Calculated properties

PBEsol run on Sr2IrZnC in P4/mmm (remark: without LO-TO splitting) finished: highest zone-center phonon = 733 cm-1